First-principles data

According to r2SCAN+rVV10, a free-standing (-111) film of 5 cation layers cut from monoclinic (P21/c) Hf0.5Zr0.5O2 (Hf and Zr in alternate planes, 2×1 cell, bare) (remark: the same calculation in HSE06 missed its lab check; the k-mesh can miss a band edge) has an E_vac − E_VBM(bulk) averaged over both surfaces of 7.21 eV.